{"formula": "amorphous indium-gallium oxide (1:5 In:Ga)", "case": "O atom (bonded to 3 Ga; 3.05 Å from the defect) (the higher in shift of 2 such) at an O vacancy (charge 0; the missing O was bonded to 3 Ga; nearest metals Ga at 1.5 Å, Ga at 1.6 Å, Ga at 2.3 Å, In at 3.1 Å and Ga at 3.4 Å)", "xc": "r2SCAN meta-GGA", "remark": "not checked against measurements; a learned potential made the glass; with the core hole its sign may differ", "initial-state ΔBE(O 1s) vs. the O mean in the defect-free film [eV]": 1.03, "change in the atom's initial-state O 1s binding energy on introducing the defect [eV]": 0.37}
{"formula": "H3PO4-aided reaction of Si(NH2)F2-NHSiH3 (SiN cluster model) with liquid water to break the Si-N bond", "case": "with 3 extra explicit water molecules and 1 M etchant, via an associative route", "xc": "ωB97M-V/SMD//B3LYP-D4", "remark": "this method missed its lab check", "free energy of the pre-reaction complex with respect to the isolated reactants at 25 °C [kJ/mol]": 36.0, "G(TS1) − G(separated reactants) for Si–O formation at 25 °C [kJ/mol]": 43.1, "free energy of intermediate 1 (adduct) at 25 °C with respect to the separated reactants [kJ/mol]": -16.9, "G_rel(TS2) at 25 °C (Si–O bond making, isolated reactants = 0) [kJ/mol]": 4.7, "ΔG of the second intermediate vs. separated reactants (adduct, 25 °C) [kJ/mol]": -16.1, "Gibbs free energy of TS3 (2 H transfers) relative to the separated reactants at 25 °C [kJ/mol]": 1.7}
{"formula": "CNH2 adsorbed on Si-terminated NiSi2(111)", "xc": "rev-vdW-DF2", "nearest-neighbour C_ads–Si_surf distance [Å]": 1.95, "nearest-neighbour C_ads–Ni_surf distance [Å]": 2.33, "r(C–N) within the adsorbate [Å]": 1.36, "r(N–H) within the adsorbate [Å]": 1.02}
{"formula": "SiC", "sg": "P63mc", "case": "interstitial C at the C core of the basal 30° Shockley partial, 4H polytype, Burgers vector 1/3⟨1-100⟩, line along ⟨11-20⟩, glide plane (0001), core structure: glide set, with its core atoms paired along the line, one defect per 12.3 Å of line", "xc": "r2SCAN meta-GGA", "remark": "not checked against measurements", "Fermi level above the bulk VBM at which the defect at the core changes between charge states +1 and 0 [eV]": 0.93, "ε(+2/+1) − E_VBM in the bulk [eV]": 0.63, "ε(+1/0) − E_VBM in the bulk [eV]": 1.13, "ε(0/-1) − E_VBM in the bulk [eV]": 2.22, "ε(-1/-2) − E_VBM in the bulk [eV]": 2.32}
{"formula": "tetragonal perovskite BaTiO3", "case": "Mo(Ti) defect", "xc": "DD-RSH-CAM", "remark": "the perfect host is probably unstable at 0 K; less sure for a partly filled d or f shell", "(2+/+) charge transition level above the VBM [eV]": 2.72, "(2+/+) charge transition level below the CBM [eV]": 1.64, "(+/−) charge transition level above the VBM [eV]": 3.01, "(+/−) charge transition level below the CBM [eV]": 1.35, "(−/3−) charge transition level above the VBM [eV]": 3.16, "(−/3−) charge transition level below the CBM [eV]": 1.19}
{"formula": "aluminum and yttrium co-doped monoclinic ZrO2 (P21/c) on 3.12% and 3.12% of cation sites respectively, with 1.56% of O sites vacant for charge compensation", "case": "unstressed, disorder represented by a single Zr30AlYO63 quasirandom cell", "xc": "DFT-LDA", "remark": "not checked against measurements", "theoretical bandgap (counting any defect levels) [eV]": 3.65}
{"formula": "gas-phase reaction Al(iPr)3 + NH3 → Al(iPr)2(NH2) + C3H8", "xc": "transition-state theory on r2SCAN-D4//PBE0-D3(BJ)", "remark": "not checked against measurements; the barrier from the reactants' complex may be much higher", "log10 k_eff (s⁻¹) per molecule at 100 Pa co-reactant pressure and 200 °C": 3.3, "log10 k_eff (s⁻¹) per molecule at 100 Pa co-reactant pressure and 300 °C": 3.0, "log10 k_eff (s⁻¹) per molecule at 100 Pa co-reactant pressure and 400 °C": 2.9}
{"formula": "hexagonal InTaSe2", "sg": "#187", "case": "crystal structure from r2SCAN", "xc": "r2SCAN with spin–orbit coupling + Boltzmann transport with a constant mean free path", "remark": "not checked against measurements; the lattice has imaginary phonons at 295 K in one or more functionals", "relative resistivity change in a transverse magnetic field (orbital effect, averaged over three axes, B times mean free path of 100 T nm) [%]": 0.98, "relative resistivity change in a transverse magnetic field (orbital effect, averaged over three axes, B times mean free path of 1000 T nm) [%]": 33, "orbital Δρ/ρ (B ∥ I, three-axis average, Bℓ = 100 T nm) [%]": 0.25, "orbital Δρ/ρ (B ∥ I, three-axis average, Bℓ = 1000 T nm) [%]": 5.6}